Computed values

Q: What does r²SCAN give for LiCa3Ni8O16 in Pm?
A: The calculated E_g is 0.00 eV.

Q: What does r²SCAN, Reuss's bound at 300 K give for AcC2 in I4/mmm, No. 139?
A: The B_R (300 K, r2SCAN) is 82.2 GPa.

Task: estimate the r²SCAN result for LuInS2 in R-3m.
Answer: crystallographic density D_x 5.98 g/cc, decomposition energy ΔE_d (compound minus competing phases) 52 meV/atom and E_coh per atom 4.74 eV per atom

Q: What does r²SCAN give for the (0001) surface of indium β-alumina (Al11InO17) (remark: may be polar)?
A: The E_surf is 1.40 J/m².